Calculated properties

- In (101) on top of MoC (10−10): r²SCAN+rVV10 work of separation 2.08 J/m², work of adhesion (at most twice the metal's surface energy) 1.03 J/m², contact angle 0 degrees, spacing 2.14 Å
- P6/mmm LaCu2(10-11) on Cmcm SnSe(010): r²SCAN+rVV10 (remark: this method failed a lab check: work of separation) work of separation 1.22 J/m²
- hexagonal Ru (0001) covered by rock-salt PaN (111): r²SCAN+rVV10 work of separation 5.26 J/m², shortest distance across 2.44 Å, contact potential -1.83 eV
- Ir (001) on top of tetragonal zirconia-type HfO2 (001): r²SCAN+rVV10 (remark: this method failed a lab check: a work of adhesion's change between two substrates) work of separation 1.82 J/m², work of adhesion (at most twice the metal's surface energy) 1.82 J/m², contact angle 119 degrees
- Pm-3m MgAu(111) on Fm-3m Cu(111): r²SCAN+rVV10 work of separation 2.39 J/m², shortest distance across 2.49 Å, contact potential -0.537 eV
- tetragonal WSi2 (001) covered by hexagonal WN (10-10): r²SCAN+rVV10 work of separation 1.99 J/m², shortest distance across 1.83 Å, contact potential 0.416 eV
- cubic Cs2PbCl6 (110) covered by rhombohedral Ba3W2O9 (01-12): r²SCAN+rVV10 work of separation 0.208 J/m², shortest distance across 3.09 Å, interface dipole 0.137 eV
- hexagonal Ru (0001) covered by trigonal Ti6O (0001), lattice match 2: r²SCAN+rVV10 work of separation 5.84 J/m², shortest distance across 2.36 Å, contact potential -0.499 eV